Simulation summary

Q: What does transition-state theory on optB88-vdW//r2SCAN+rVV10 (no better than guessing on published processes) give for the initial uptake of (2,4-dimethylpentadienyl)(ethylcyclopentadienyl)ruthenium after the inhibitor butylphosphonic acid (100 Pa; a layer with a one-molecule gap in each cell wherever it stays) on bare Ru(0001) vs. a-SiO₂ (4.1 OH/nm²) (precursor at 10 Pa) (remark: r2SCAN+rVV10 missed its lab check on sticking probabilities; first steps on ideal surfaces, not a film's selectivity; one patch of a glass that a learned potential made; the slab has a lower form; this approach missed its lab check on selectivity; uptake on Ru(0001) is rough; uptake on SiO2 is rough)?
A: The log10[uptake rate on Ru(0001) / uptake rate on SiO₂] at 150 °C is -31.5 and the log10[uptake rate on Ru(0001) / uptake rate on SiO₂] at 250 °C is -24.5.